{"compound": "VSnTe4 (vanadium tin telluride)", "space_group": "P-3m1", "method": "PBE+D3(BJ)", "ΔH_f [eV per atom]": -0.15}
{"compound": "BaCaTi2O6 (barium calcium titanium oxide)", "space_group": "P4mm", "system": "-2% biaxial strain in the (001) plane", "method": "DFT (PBE)", "(001) out-of-plane strain [%]": 8.008}
{"compound": "CrMnV2O8", "space_group": "C2/m", "system": "-0.5% biaxial strain in the (001) plane", "method": "MACE-MPA-0 (machine-learned potential)", "cell volume per atom [Å³/atom]": 12.6}
{"compound": "BaHfO6SrTa", "space_group": "F-43m", "method": "MACE-MPA-0 (machine-learned potential)", "cell volume per atom [Å³/atom]": 14.2}